Computed values

Compound; Method; Remark; Electron barrier [eV]; Hole barrier [eV]
ThN(111)/Ga₂S₃(010); r2SCAN+rVV10 with HSE06 band edges; this method failed a lab check: a barrier's change between two metals on one substrate; 1.56; 1.41